* (101) face of α-cristobalite (SiO2) bearing 4.9 single silanols (≡Si–OH) per square nanometre, reaction Ta-O-H* + GaMe3 → Ta-O-GaMe2* + CH4 (next cycle's ligand exchange; following O-H* + TaCl5 → O-TaCl4* + HCl and then O-TaCl4* + H2O → O-TaCl3(OH)* + HCl and then O-TaCl3(OH)* + H2O → O-TaCl2(OH)2* + HCl and then O-TaCl2(OH)2* + H2O → O-TaCl(OH)3* + HCl and then O-TaCl(OH)3* + H2O → O-Ta(OH)4* + HCl; the grafted Ta is bonded to one O and one OH of the surface), 1.63 nm² cell: r2SCAN+rVV10 (remark: other bonds change too) calculated band gap E_g of the thin slab with surface states at the transition-state geometry 4.46 eV, calculated thin-slab E_g including surface states after reaction and desorption of any gaseous byproduct 4.29 eV